crystal  case  theory  remark  result
c-In2O3  N_O-H_i complex, net spin 1 μB at charge +1 and 0 μB at charge 0, in a metastable form at charge 0  HSE06 + one-dimensional multiphonon theory  one charge is never the lowest (negative U); the host also self-traps holes; such values missed their lab check badly, and real capture can be far faster  direct multiphonon capture cross-section at 300 K (hole capture at charge 0) 4.6e-17 cm²; direct multiphonon capture cross-section at 150 K (hole capture at charge 0) 3.5e-17 cm²; direct multiphonon capture cross-section at 450 K (hole capture at charge 0) 6.8e-17 cm²; direct multiphonon capture coefficient at 300 K (hole capture at charge 0) 2.4e-10 cm³/s; activation energy of the capture cross-section near 300 K (hole capture at charge 0) 0.02 eV
2H-AlN  Ca_Al-H_i complex, net spin 0 μB at charge 0 and 1 μB at charge -1, in a metastable form at charge -1  HISS + one-dimensional multiphonon theory with HSE06 coupling  one charge is never the lowest (negative U); one vibration describes it poorly; the carrier changes its orbital on the way; other routes probably dominate; such values missed their lab check badly, and real capture can be far faster  direct multiphonon capture cross-section at 300 K (hole capture at charge -1) 1.8e-20 cm²